Calculated properties

ordered CuIn₀.₅Ga₀.₅O₂ [P-3m1], strained +3.38% in shear between [1-100] and [0001] by SevenNet-l3i5 (machine-learned potential) => energy difference ΔE with respect to the unstrained lattice 1.209 meV/atom, σ_shear 0.895 GPa
MoPt [P-6m2], -1% (0001) biaxial strain by MEAM (force field) => energy difference ΔE with respect to the unstrained lattice 6.063 meV/atom, average in-plane stress (tensile positive) -6.388 GPa
ordered Cd₀.₂₅Zn₀.₇₅Te [Cm], (001) in-plane biaxial strain of -2.25%, no out-of-plane cell relaxation by PET-OMat-S (machine-learned potential) => energy difference ΔE with respect to the unstrained lattice 9.588 meV/atom, average in-plane stress (tensile positive) -2.293 GPa
Fe₂CoPdNi₄ [C2/m], uniaxial strain ε = -0.75% along [010] by EAM (force field) => energy difference ΔE with respect to the unstrained lattice 0.170 meV/atom, applied uniaxial stress (σ > 0 for tension) -0.587 GPa
CuZn₂ScSe₄ [I-42m], -2% (001) biaxial strain by optB86b-vdW => energy difference ΔE with respect to the unstrained lattice 3.103 meV/atom, average in-plane stress (tensile positive) -1.052 GPa
CsHgBr₃ [Pm-3m], uniaxial strain ε = -2% along [111] by GGA-PBEsol => energy difference ΔE with respect to the unstrained lattice 0.955 meV/atom, applied uniaxial stress (σ > 0 for tension) -0.440 GPa
CsKPtF6 [F-43m], +3% uniaxial strain along [111] by GGA-PBEsol => energy difference ΔE with respect to the unstrained lattice 0.055 meV/atom, applied uniaxial stress (σ > 0 for tension) 0.197 GPa
ordered Mg₀.₅Zn₀.₅O [P-4m2], -0.75% (001) biaxial strain by PET-OMat-S (machine-learned potential) => energy difference ΔE with respect to the unstrained lattice 0.504 meV/atom, average in-plane stress (tensile positive) -0.880 GPa
hexagonal BaTiO3 [P63/mmc], -1% biaxial strain in the (0001) plane by GGA-PBE => energy difference ΔE with respect to the unstrained lattice 2.683 meV/atom, average in-plane stress (tensile positive) -3.087 GPa
stannic fluoride [I4/mmm], (001) in-plane biaxial strain of +1.6%, no out-of-plane cell relaxation by rev-vdW-DF2 => energy difference ΔE with respect to the unstrained lattice 4.386 meV/atom, average in-plane stress (tensile positive) 4.035 GPa
GeSi₂ [P-3m1], +1.2% (0001) biaxial strain by GGA-PBEsol => energy difference ΔE with respect to the unstrained lattice 3.710 meV/atom, average in-plane stress (tensile positive) 2.345 GPa
CePdGa₆ [P4/mmm], -2% (100) biaxial strain by GGA-PBEsol => energy difference ΔE with respect to the unstrained lattice 6.754 meV/atom, average in-plane stress (tensile positive) -3.094 GPa
Ga6N5P [Cm], +3% biaxial strain in the (001) plane, other dimensions held by PET-MAD-S 1.6 (machine-learned potential) => energy difference ΔE with respect to the unstrained lattice 24.53 meV/atom, average in-plane stress (tensile positive) 9.783 GPa
scandium orthotantalate [Pc], +2% (010) biaxial strain by SevenNet-0 (machine-learned potential) => energy difference ΔE with respect to the unstrained lattice 4.128 meV/atom, average in-plane stress (tensile positive) 2.501 GPa
Fe₂PtMn₉ [P4/mmm], +3% axial strain along [100] at fixed cross-section by SevenNet-0 (machine-learned potential) => energy difference ΔE with respect to the unstrained lattice 4.826 meV/atom, applied uniaxial stress (σ > 0 for tension) 3.968 GPa
hexagonal close-packed iridium, +2% (0001) biaxial strain by GFN1-xTB (tight binding) => energy difference ΔE with respect to the unstrained lattice 9.769 meV/atom, average in-plane stress (tensile positive) 3.793 GPa